Computed values

Compound & Case & Theory & Remark & d$_{min}$(Si–C) [Å] & max. Si-C bond distance [Å] & Height relative to the topmost heavy atom of the surface before adsorption [Å] \\
\hline
bare β-Si3N4(0001) & Si atom (bonded to 4 C) of intact adsorbed SiMe4, coverage 0.67 per nm² & r²SCAN+rVV10 & the surface is metastable, as it has a lower form; at best metastable, as a reacted form is lower & 1.85 & 1.98 & 2.9 \\
clean amorphous InGaZnO$_4$ surface & Si atom (in a molecule with no bond to the surface; bonded to 4 C) of intact adsorbed SiMe4, coverage 0.86 × 10¹⁴ cm⁻² & r²SCAN+rVV10 & one small patch, and a learned potential made the glass & 1.86 & 1.90 & 1.9 \\